Simulation summary

Formula & Space group & System & Functional & Remark & Result \\
\hline
PbMgF$_{6}$ & P4/mmm, tetragonal & at 6 GPa & PBEsol & - & DOS within ~0.2 eV of E$_{F}$ 0.287 states/eV per atom \\
BaSr2O3 & P-3m1 & P-3m1 order with 17% unlike pairs & rSCAN & doubtful: it includes the strain energy of another functional's geometry & total energy minus that of the P$\bar{3}$m1 configuration in which 33% of pairs are unlike 0.290 meV atom⁻¹ \\
ε-Co$_{3}$N & - & - & PBEsol & doubtful & E$_{form}$ -0.05 eV/atom \\
MnCo2Ni3 & C2/m & - & MACE-MPA-0 (machine-learned potential) & - & E$_{form}$ -0.02 eV/atom \\
SnSi4CGe4 & R3m & - & r2SCAN & - & cell length a 3.848 Å; cell parameter along the c axis 47.68 Å; crystal density 4.348 g/cm³; mean distance to the closest neighbouring atom 2.283 Å \\
MoW$_{3}$O$_{12}$ & P4/mmm, tetragonal & -1.2% biaxial strain in the (110) plane & PBEsol & - & strain-induced change in total energy 5.923 meV atom⁻¹; avg. in-plane stress (+ = tension) -5.552 GPa \\
Zn$_{7}$Nb$_{6}$ & R$\bar{3}$m, rhombohedral & - & LDA & - & cell length a 4.972 Å; cell parameter along the c axis 26.85 Å; crystal density 8.797 g/cm³; mean distance to the closest neighbouring atom 2.556 Å; distance from zinc to the closest atom in its first coordination shell 2.448 Å; largest Zn–ligand distance in the first coordination shell 2.931 Å \\
Ti$_{3}$SrBa$_{2}$O$_{9}$ & P4mm, tetragonal & +0.8% biaxial strain in the (001) plane & PET-OMat-S+D3(BJ) (machine-learned potential) & - & strain-induced change in total energy 1.436 meV atom⁻¹; avg. in-plane stress (+ = tension) 2.268 GPa \\
CdZnSSe & P3m1 & +3.6% uniaxial strain along [0001] & LDA & without LO-TO splitting & highest optical phonon frequency at Γ 269 cm-1 \\
GaTlS$_{2}$ & - & atomically thin sheet, on the lattice of TlGaSe2 & r2SCAN & doubtful & E$_{vac}$ − E$_{VBM}$ 5.97 eV \\
Pb6S5Se & P2/m & - & r2SCAN & - & V/N 27.1 Å³/atom \\
Cs4SnTeS3 & Cm & Cm order with 50% unlike pairs & PBEsol & - & relative energy E$_{rel}$ (reference: R3m ordering) 0.002 meV atom⁻¹ \\